r2SCAN gives ordered Cs0.5Rb0.5LaO2(11-20) surface (P-6m2, #187) (5.6 Å film) a VBM depth below vacuum of 2.5 eV.

MVS gives a neutral Ba interstitial in Ba3Pt7Pd2 (C2/m) (36-atom cell) a DOS within ~0.4 eV of E_F of 0.460 states/eV per atom.

v2-sregTM predicts that the Co_Rh defect in Sr3RhN3 (P63/m, #176) (1 in 4) has a DOS within ~0.4 eV of E_F of 0.614 states/eV per atom, a spin polarization P close to the Fermi level of 4.87 %, a total spin magnetic moment of the cell of 2.885 μB and a maximum local spin moment of 1.872 μB.

MACE-MPA-0 (machine-learned potential) predicts that LaScTi2O6 (R3, #146) has a formation energy per atom of -3.3 eV/atom.